compound & case & method & remark & result \\
\hline
reaction H2* → 2 H* on Mo(110) precovered with 1.1 PhEt per nm² & 1.75 nm² cell, PhEt: ethylbenzene & harmonic transition-state theory on rev-vdW-DF2 & this method missed its lab check on clean surfaces' barriers & log₁₀(k_−1/s⁻¹), reverse step, per site with θ = 1 for each reacting adsorbate, T = 300 °C 4.8; log₁₀ of the reaction probability per gas-surface collision at 300 °C, without blocking by the layer 0.0 \\
elementary step cyclo[CH(SiCl3)CHCHCHCH]* → C5H5* + SiCl3* on C49-TiSi2(021) (Si termination, cell axes a < c < b) & - & harmonic transition-state theory on RPBE//rev-vdW-DF2 & a much lower path may exist; DFT didn't follow the whole path & log₁₀(k_−1/s⁻¹), reverse step, per site with θ = 1 for each reacting adsorbate, T = 300 °C -2.2; log10 of the reaction probability per incident gas molecule at 300 °C -21.6 \\
elementary step NH3(ads) + Br(ads) → NH2(ads) + HBr(ads) on tetragonal MoSi2(112) with Si termination & - & harmonic transition-state theory on optB88-vdW//rev-vdW-DF2 & the same calculation in rev-vdW-DF2 missed its lab check on barriers & log₁₀(k_−1/s⁻¹), reverse step, per site with θ = 1 for each reacting adsorbate, T = 300 °C 12.2 \\
the reaction SiF2(CH3)2* → SiF2CH3* + CH3* on Ru(0001) & - & harmonic transition-state theory on RPBE//rev-vdW-DF2 & - & log₁₀(k_−1/s⁻¹), reverse step, per site with θ = 1 for each reacting adsorbate, T = 300 °C -2.9; log10 of the reaction probability per incident gas molecule at 300 °C -20.0 \\